According to r2SCAN+SOC, electron transport in stillwellite-type BaBAsO₅ has a Seebeck coefficient at 900 K (doping 1e+18 per cm³) of -559 μV/K, a Seebeck coefficient at 900 K (doping 1e+19 per cm³) of -362 μV/K and a Seebeck coefficient at 900 K (doping 1e+20 per cm³) of -177 μV/K.